formula, case, functional, aluminum–fluorine distance for the bond that the reaction forms [Å], MBO(Al–F) for the bond formed during the reaction
the product complex of the gas-phase ligand exchange MoOF4 + Al(C2H5)3 → MoO(C2H5)F3 + Al(C2H5)2F, singlet, ωB97X-D3(BJ), 1.80, 0.60